crystal & symmetry & system & theory & remark & result \\
\hline
amorphous In2O3 & - & In atom (neighbours O at 2.12, 2.17, 2.19 and 2.22 Å; H at 1.83 Å; nearest metal In at 3.13 Å; 1.83 Å from the defect) at an O vacancy holding one H (charge +1; as H on metal; the missing O was bonded to 3 In; nearest metals In at 2.1 Å, In at 2.3 Å, In at 3.1 Å, In at 3.7 Å and In at 3.9 Å) & HSE06 ΔSCF on r²SCAN geometries & not checked against measurements; a learned potential made the glass; includes a lasting rearrangement of the glass; without the cell's charged background, about 0.2 eV higher per unit of positive charge & ΔE$_B$(In 3d) with respect to the pristine-film In average 0.59 eV \\
metal-ferroelectric-metal stack of (001)-oriented P4mm KNbO$_3$ and Pd(001) electrodes at zero bias & - & 16 cation planes thick, ending in NbO2 below and KO above, fcc Pd strained to fit the film, abrupt single-domain model, polarized toward the top interface & r²SCAN+rVV10 & the same calculation in HSE06 missed its lab check; carriers spilled into the film in r2SCAN+rVV10, so barriers and fields reflect a pinned band edge, not the interface & electron Schottky barrier height with polarization pointing away from the interface -0.01 eV; electron Schottky barrier height with polarization pointing toward the interface 0.52 eV; hole injection barrier at the electrode from which the polarization points away 2.00 eV; p-type Schottky barrier with polarisation pointing towards the interface 1.47 eV \\
OH-terminated amorphous SiO$_2$ (4.1 OH nm⁻²) & - & (2,4-dimethylpentadienyl)(ethylcyclopentadienyl)ruthenium adsorbed on a full inhibitor layer of (dimethylamino)trimethylsilane (bound by SiMe3(NMe2) + H* → SiC3H9* + C2H7N; 2.8 per nm²), 1.45 nm² slab cell, gas phase at 10 Pa & transition-state theory on ωB97M-V//r²SCAN+rVV10 & not checked against measurements; one patch of a glass that a learned potential made; the slab has a lower form; with estimated vibrations & common logarithm of the fraction of sites occupied by the intact molecule at equilibrium at 250 °C, disregarding reactions -8.7 \\
scission of surface-bound Ti(NH$_2$)(HI)I$_3$ into surface-bound Ti(NH$_2$)I$_3$ and HI on the N/Ti termination of TiN(100) & - & - & optB88-vdW//rev-vdW-DF2 & this method puts whole depositions too far uphill; a pose with a barely broken bond is lower & reaction energy at infinite separation of the adsorbed species -1.25 eV \\
indium gallium zinc oxide (InGaZnO$_4$) & P2/m & oxygen self-interstitial (O$_{i}$), cation-ordered cell, M = 1 μB at charge +1, M = 0 μB at charge 0 & HISS + one-dimensional multiphonon theory with HSE06 coupling & other routes probably dominate; such values missed their lab check badly, and real capture can be far faster & electron trapping cross-section at 300 K, direct multiphonon mechanism, trap charge +1 before capture 3.4e-21 cm²; direct non-radiative multiphonon capture cross-section for holes at 300 K, defect initially in charge state 0 3e-16 cm² \\
hydroxylated hexagonal La$_2$O$_3$(0001) (10.0 OH nm⁻²) & - & reaction O-H* + MoO2Cl2 → O-MoO2Cl* + HCl (first ligand exchange), 1.20 nm² slab cell & HSE06-D3(BJ)//r²SCAN+rVV10 & not checked against measurements; a more strongly bound state lies off this path; other bonds change too & reactant adsorption energy (negative if bound) -3.17 eV \\
H$_2$O$_2$ on the 2×1 reconstructed Si(100) surface terminated by one Cl per dimer atom & - & coverage 0.85 × 10¹⁴ cm⁻², molecular state & r²SCAN+rVV10 & not checked against measurements; at best metastable, as a reacted form is lower in r2SCAN+rVV10 & adsorption energy, defined as E(adsorbate/surface) − E(surface) − E(free adsorbate) -0.26 eV \\
gaseous octamethylcyclotetrasiloxane (OMCTS) & - & Si atom (bonded to 2 O and 2 C; one of 4 alike), isolated, in vacuum & HSE06 ΔSCF on r²SCAN+rVV10 geometries & - & Si 2p3/2 core ionization energy (vacuum-level reference, calibrated using one measured peak) 106.90 eV; Si 2p3/2 CLS relative to Si coordinated to 4 H in an isolated SiH$_4$ molecule -0.20 eV \\
SiC & F-43m & (111) surface, 20.1 Å slab, relaxed in the 1×1 cell, cut between atomic planes 1.89 Å apart, with Si outermost on one side and C on the other, on the side cut with Si outermost, for the outermost Si atom & DFT (r2SCAN) & may depend on the slab's thickness & z − z$_{bulk}$ (z along the outward surface normal) -0.01 Å; lateral displacement relative to the bulk-terminated position 0.00 Å; Bader charge 2.06 e; shortest silicon-carbon distance 1.881 Å; on-site magnetic moment m 0.27 Bohr magnetons \\
non-crystalline Al$_2$SiO$_5$ & - & reaction Si-O + NH3 → Si-NH2 + H-O of one molecule with one Si-O bond, one typical scissile bond of 1.57 Å, first coordination shell of the attacked Si: 4 O, of the leaving O: 1 Si and 1 Al subtending 162° & r²SCAN+rVV10 & a learned potential made the glass; other bonds change too & zero-point contribution to the precursor-state energy (referenced to the gas-phase molecule and pristine glass) 0.15 eV \\
CaF2 & Fm-3m & Na on Ca's site & r²SCAN with HSE06 band edges + a polaron self-interaction correction & the host's gap may be too narrow; this method missed its lab check & acceptor level (1-/0) above E$_v$ 2.62 eV; acceptor level (1-/0) below E$_c$ 6.83 eV \\
hydroxylated monoclinic HfO2(-111), with 2.3 terminal OH and 2.3 bridging OH per nm², then modified (OH replaced by Cl: 0.8 per nm²) & - & recoil ejection of Cl from the surface, outward normal impulse on an outermost chlorine atom bound to the surface via 3 hafnium neighbors, 1.31 nm² simulation cell at 0 K & r²SCAN molecular dynamics & not checked against measurements; the fragment may still share charge with the slab where its flight was stopped & estimated residual outward kinetic energy of Cl after escape, for a recoil energy of 6.254 eV 0.15 eV \\